DFT results

## LiSiBO$_4$ (I$\bar{4}$, tetragonal)
DFT (r2SCAN) results
remark: signs depend on the cell's orientation
Pockels coefficient r$_{41}$: 0.03 pm/V